First-principles data

compound, symmetry, case, functional, remark, result
layer of F atoms adsorbed on the Rh(100) surface, -, F coverage of 10.4 atoms/nm², rev-vdW-DF2, this method missed its lab check on pure metals, "mean E_ads per F from HF(g) with release of ½ H₂(g), negative for exothermic adsorption -0.02 eV"
"Ta(NtBu)(NEt2)3 adsorbed on Si(100)-(2×1), with one NH2 and one H on each dimer, and every NH2 on the same side of the row", -, "intact molecule, surface coverage 0.42 nm^-2", r2SCAN+rVV10, -, net QTAIM charge of the adsorbate -0.01 e; VL shift upon adsorption -0.20 eV
monoclinic zirconium oxide, P2₁/c, "Sr_{Zr}–C_{O} center, charge +2, at a 3-fold site of O, C1 symmetry, local vibrational mode: the highest of 3", r²SCAN, "its lab check passed, but had no case like this; the structure may be metastable in r2SCAN", harmonic isotope shift ν(¹³C) − ν(¹²C) for substitution of the defect C atom -31.9 cm^-1; harmonic isotopic shift on replacing ¹⁶O with ¹⁸O at a site 1.30 Å from the defect's C -18.3 cm^-1
Na₂Si₂O₅ glass, -, "one triplet O2 molecule, at the bottleneck of one simulation cell, centered 0.59 Å from the nearest atom of the unperturbed glass, shortest guest–host contact O···O 2.21 Å", transition-state theory on r2SCAN+rVV10, not checked against measurements; a learned potential made the glass; bonds of the glass change; the search can miss sites where the gas takes an electron or reacts; a lower path may be missing; uncertain by an order of magnitude or more; a real film may be far more permeable, "log₁₀ gas permeability in mol·m/(m²·s·Pa), that cell, dilute limit, 25 °C -37.1; log₁₀ gas permeability in mol·m/(m²·s·Pa), that cell, dilute limit, 200 °C -29.1; log₁₀ gas permeability in mol·m/(m²·s·Pa), that cell, dilute limit, 400 °C -24.9"
CH3CH2I adsorbed on Ru(0001) precovered with 1.9 chd per nm², -, "1.59 nm² cell, chd: 1,3-cyclohexadiene", r2SCAN+rVV10//rev-vdW-DF2, the same calculation in rev-vdW-DF2 missed its lab check on clean surfaces, "surface binding energy of the adsorbate, Eb (negative if bound) -1.27 eV"
uncovered (111) face of platinum, -, "surface Pt atom (bonded to 9 Pt, and to Ti of the adsorbate; 0.1 Å above the adsorbate-free surface's top heavy atom) beside the adsorbed product of the step TiCl4 → TiCl3* + Cl*, θ = 0.94 nm⁻²", PBEsol ΔSCF on r2SCAN+rVV10 geometries, "its lab check passed, but had no case like this; the program warned about the relaxation's electronic state; the product may have lower forms", "Pt 4f7/2 binding energy (referenced to the Fermi level, calibrated to one measured line) 71.50 eV; Pt 4f7/2 chemical shift referenced to the substrate's own Pt 4f7/2 line 0.44 eV"
GaAs, F-43m, "Ti on Ga's site at the As core of the Lomer edge dislocation, Burgers vector 1/2⟨110⟩, line along ⟨110⟩, glide plane (001), core structure: 5/7 ring, one defect per 16.0 Å of line", HSE06 on r2SCAN geometries, "not checked against measurements; includes the potential of a charged line, which depends on the cell; the crystal between the cell's cores is strongly sheared", "charge transition level ε(0/-1) at the dislocation core, relative to the bulk VBM 0.34 eV"
beta-trisilicon tetranitride, P6₃/m, "Taᵢ defect, total magnetic moment 1 μB for q = 0 and 0 μB for q = -1, metastable configuration at q = -1", r²SCAN, one charge is never the lowest (negative U); such energies were too low in their lab check, "vertical excitation energy from the defect level to the CBM, initial charge state -1 0.95 eV; Eem for hole capture at q = -1 (vertical, if radiative) 4.04 eV; vertical optical transition energy for hole ionization at q = 0 4.95 eV"
alpha-quartz SiO2, P3221, "Hf on Si's site next to S on O's site, charge +3, spin 1/2, about C1 symmetry, nucleus: O with 1 Si at 1.66 Å and 1 Hf at 1.89 Å, 2.93 Å from the atom with the most spin", HSE06, -, p-projected spin magnetization within the atom's PAW sphere 0.011 electrons
Ta4N3, I4/mmm, "Si on N's site, vacancy-ordered rock-salt structure, the lowest of the inequivalent sites", RPBE on r2SCAN geometries, not checked against measurements, dissolution energy of Si with bulk Si and N₂ as reference states 4.73 eV
"Pb-doped GaN (P63mc, 2.78% of Ga sites substituted, 1.2×10²¹ cm⁻³)", -, "periodically repeated neutral dopants, lattice constants fixed at the undoped r2SCAN values, no SOC", HSE06 on r2SCAN geometries, not checked against measurements, M_tot per dopant 1 μB; magnetisation projected onto the Pb atom 0.22 μB; magnetic moment on the atoms neighboring Pb 0.59 μB
tetragonal (P42/nmc) Hf0.5Zr0.5O2, -, "clamped to the polar phase's (101) plane at +3% biaxial strain, in its own lowest orientation, one quasi-random Hf16Zr16O64 cell", HSE06 on r2SCAN+rVV10 geometries, "not checked against measurements; the tetragonal cell is distorted, and is tetragonal only on average", highest occupied state relative to that of the polar Pca2_1 film (anion alignment) -0.17 eV; ΔE_CBM vs polar Pca21 film (anion alignment) 0.14 eV
amorphous InGaZnO₄ slab bearing 6.9 OH per square nanometer of surface, -, "band of the torsion of OH bonded to Ga (one mode per cell) at the reacting site before the step O-H* + Si(OEt)4 → O-Si(OEt)3* + EtOH, slab model with a cell area of 1.2 nm²", r2SCAN+rVV10, "not checked against measurements; one small patch, and a learned potential made the glass", absolute IR intensity A per cell (E-field perpendicular to the surface) 29 km/mol
OsAl, Pm3̄m, "unsupported 1.05-nm-thick nanosheet with (100) faces, made, 7 atomic layers, Al-terminated on both sides, T = 300 K, transport along [010]", PBEsol on rescaled r2SCAN geometries, not checked against measurements, Sharvin conductance per width GSh/W at a Fermi-level offset of -0.2 eV 13.4 G₀/nm; Sharvin conductance per width GSh/W at a Fermi-level offset of -0.1 eV 13.5 G₀/nm; Sharvin conductance per width GSh/W at a Fermi-level offset of +0.1 eV 10.6 G₀/nm; Sharvin conductance per width GSh/W at a Fermi-level offset of +0.2 eV 8.35 G₀/nm
4H-carborundum, -, "V_{Si}–B_{C} center, on the hexagonal C and hexagonal Si sites, net moment 0 μB at charge +1 and 1 μB at charge 0", r²SCAN, one charge is never the lowest (negative U); the same atoms are lower as another defect; the spin is unsure; it has rearranged away from the named sites; such values missed their lab check, FWHM at 0 K of the luminescence from hole capture by a centre of charge 0 0.39 eV
wurtzite InN, P63mc, "C on N's site, neutral, 1 unpaired electron", HSE06, "rough, as its electronic state depends on the k-points", distance between C and its nearest In neighbour 2.17 Å; k_stretch(C–In) for the nearest In 8.8 eV/Å²; d(C–In) for the 2nd closest In atom 2.18 Å; k_stretch(C–In) for the 2nd closest In atom to C 6.8 eV/Å²; 3rd shortest C–In interatomic distance 2.18 Å; k_stretch(C–In) for the 3rd nearest In 5.9 eV/Å²